Formula & Symmetry & Theory & Volume [Å3/atom] \\
\hline
AlBa2IO6 & Fm-3m, No. 225 & DFT (r2SCAN) & 13.4 \\
AuSn2SiAs3 & R3m & r²SCAN+rVV10 & 25.9 \\
Bi4Al3Ta3 & C2/m, No. 12 & r²SCAN+rVV10 & 24.1 \\
TiPdO2 & P-3m1, No. 164 & r²SCAN+U & 13.3 \\
HfUGd2O8 & R-3m, No. 166 & DFT (r2SCAN) & 12.5 \\
Rb2TeI6 & Fm-3m, No. 225 & r²SCAN+rVV10 & 43.1 \\
PaBiS4 & Pmc21, No. 26 & r²SCAN+rVV10 & 21.8 \\
NiC & R-3m, No. 166 & r²SCAN+rVV10 & 8.9 \\
MnTaN & P4/nmm & DFT (r2SCAN) & 11.6 \\
Mn3Pd & R-3m & DFT (r2SCAN) & 14.7 \\
Mg2BiSe3F & P1, No. 1 & r²SCAN+rVV10 & 21.6 \\
RbTiF4 & P4/nmm & DFT (r2SCAN) & 15.8 \\
SnFeAs & P-3m1, No. 164 & r²SCAN+rVV10 & 19.7 \\
CaBr2O6 & P-3, No. 147 & DFT (r2SCAN) & 16.0 \\
AgSr2F7 & C2/c, No. 15 & DFT (r2SCAN) & 14.5 \\
Rh2Ni2O5 & R-3m, No. 166 & r²SCAN+U & 10.3 \\